## cubic yttrium(III) oxide, Al$_{Y}$-Si$_{Y}$ pair, charge +1, C1 symmetry, local vibrational mode: the 4th highest of 5, mainly a stretch of O-Si
DFT (r2SCAN) results
fractional contribution to the mode's kinetic energy from the largest contributor of 3 oxygen atoms 1.69 Å from the defect's silicon: 0.50
fractional contribution of the defect's silicon atom to the kinetic energy of the mode: 0.18
normalized kinetic energy distribution (KED) weight in the mode for a neighboring O atom 1.66 Å away from the defect's Si: 0.16
fractional contribution to the mode's kinetic energy from the 2nd largest contributor of 3 oxygen atoms 1.69 Å from the defect's silicon: 0.07
kinetic energy distribution (KED) fraction for the 3rd most contributing of 3 O atoms located 1.69 Å from the defect Si: 0.04

## zinc-blende GaAs (F-43m), C on As's site next to S on As's site, charge 0, Cs symmetry, local vibrational mode: the 3rd highest of 3, mainly a stretch of Ga-C
DFT (r2SCAN) results
fractional contribution of the defect's carbon atom to the kinetic energy of the mode: 0.94
kinetic energy distribution (KED) fraction for one gallium atom 2.07 Å from the defect's carbon: 0.04
tilt of the defect C atom's oscillation direction away from ⟨111⟩: 6 °

## molybdenite (molybdenum(IV) sulfide) (P6$_3$/mmc), C$_{S}$-W$_{Mo}$ pair, 2H polytype, at the measured lattice, charge 0, Cs symmetry, local vibrational mode: the 3rd highest of 3
DFT (r2SCAN) results
fractional contribution of the defect's carbon atom to the kinetic energy of the mode: 0.86
kinetic energy fraction of the mode localized on the larger contributor of the 2 Mo neighbors at 2.02 Å from the defect C: 0.05
kinetic energy fraction of the mode localized on the smaller contributor of the 2 Mo neighbors at 2.02 Å from the defect C: 0.04
polar angle θ of the displacement relative to c (defect C): 13 °

## wurtzite GaN (P63mc), interstitial Li, charge +1, C3v symmetry, local vibrational mode: the highest of 2, 2-fold degenerate, in a phonon gap
DFT (r2SCAN) results
fractional contribution of a nearby nitrogen atom to the kinetic energy of the mode (3rd highest of 3 such contributions): 0.03

## wurtzite aluminum nitride (P6$_3$mc), Ca$_{Al}$-Si$_{Al}$ pair, charge 0, C1 symmetry, local vibrational mode: the only one, mainly a stretch of N-Si
DFT (r2SCAN) results
remark: may lie within the host's longitudinal optical band
normalized kinetic energy distribution (KED) weight in the mode for a neighboring N atom 1.71 Å away from the defect's Si: 0.62
fractional contribution of the defect's silicon atom to the kinetic energy of the mode: 0.18

## cubic indium(III) phosphide (F$\bar{4}$3m), N$_{P}$-H$_{i}$ pair, charge +1, C3v symmetry, local vibrational mode: the 4th highest of 4
DFT (r2SCAN) results
remark: may lie within the host's longitudinal optical band
fractional contribution of the defect's nitrogen atom to the kinetic energy of the mode: 0.52
largest single-atom fractional contribution to the kinetic energy of the mode among 3 nearby phosphorus atoms: 0.11
mode kinetic energy fraction on the 2nd-largest contributor of 3 nearby P atoms: 0.10
fractional contribution of a nearby phosphorus atom to the kinetic energy of the mode (3rd highest of 3 such contributions): 0.10
fractional contribution of the defect's hydrogen atom to the kinetic energy of the mode: 0.04
tilt of the defect N atom's oscillation direction away from ⟨111⟩: 3 °

## monoclinic gallia, C$_{O}$-Li$_{Ga}$ pair, charge +2, at a 6-fold site of Ga, 3-fold site of O and a 4-fold site of O, C1 symmetry, local vibrational mode: the 2nd highest of 3, mainly a stretch of O-C
DFT (r2SCAN) results
remark: the structure may be metastable in r2SCAN
fractional contribution of the defect's carbon atom to the kinetic energy of the mode: 0.59
normalized kinetic energy distribution (KED) weight in the mode for a neighboring O atom 1.30 Å away from the defect's C: 0.30
normalized kinetic energy distribution (KED) weight in the mode for a neighboring O atom 1.28 Å away from the defect's C: 0.10

## diamond (carbon), O$_{C}$-Sn$_{C}$ pair, charge -2, C1 but nearly Cs symmetry, local vibrational mode: the only one found about its light atoms, mainly a stretch of C-O
DFT (r2SCAN) results
fractional contribution of the defect's oxygen atom to the kinetic energy of the mode: 0.49
kinetic energy distribution (KED) fraction for one carbon atom 1.26 Å from the defect's oxygen: 0.47
tilt of the defect O atom's oscillation direction away from ⟨111⟩: 3 °

## zinc-blende aluminum arsenide, O$_{As}$-Si$_{Al}$ pair, charge 0, C3v symmetry, local vibrational mode: the 8th highest of 8, 2-fold degenerate, in a phonon gap
DFT (r2SCAN) results
fractional contribution to the mode's kinetic energy from the largest contributor of 3 aluminum atoms 1.90 Å from the defect's oxygen: 0.13
fractional contribution of the defect's oxygen atom to the kinetic energy of the mode: 0.13
fractional contribution to the mode's kinetic energy from the 2nd largest contributor of 3 aluminum atoms 1.90 Å from the defect's oxygen: 0.13
kinetic energy distribution (KED) fraction for the 3rd most contributing of 3 Al atoms located 1.90 Å from the defect O: 0.13
largest single-atom fractional contribution to the kinetic energy of the mode among 3 nearby arsenic atoms: 0.05
mode kinetic energy fraction on the 2nd-largest contributor of 3 nearby As atoms: 0.05